First-principles data

* a-Al2O3/a-InGaZnO4 stack, Sn on Ga's site with added H (charge +2; 0.5 Å into the amorphous InGaZnO4 from the interface; nearest its centre are O at 0.9 Å, H at 1.2 Å and Sn at 1.3 Å) in a stack: PBEsol on HSE06 geometries (remark: atoms' shifts narrowly missed their lab check; one small model of the interface; includes a wider rearrangement of the stack; atoms move off their sites) initial-state Zn 2p binding-energy shift caused by the defect (one atom 3.5 Å from the defect's centre) -0.10 eV, initial-state Ga 2p binding-energy shift caused by the defect (one atom 3.7 Å from the defect's centre) -0.04 eV, initial-state Al 2p binding-energy shift caused by the defect (one atom 4.0 Å from the defect's centre) -0.29 eV, initial-state Al 2p binding-energy shift caused by the defect (one atom 4.1 Å from the defect's centre) 0.05 eV, initial-state O 1s binding-energy shift caused by the defect (one atom 4.3 Å from the defect's centre) 0.82 eV
* amorphous Al2O3 on amorphous InGa3Zn2O8, O vacancy with added 2 H (charge +4; 0.7 Å into the amorphous InGa3Zn2O8 from the interface; nearest its centre are O at 1.4 Å, Ga at 1.8 Å and O at 1.9 Å) in a stack: PBEsol on HSE06 geometries (remark: atoms' shifts narrowly missed their lab check; one small model of the interface; includes a wider rearrangement of the stack; the passivant doesn't stay bonded at the defect) initial-state Zn 2p binding-energy shift caused by the defect (one atom 5.5 Å from the defect's centre) 0.44 eV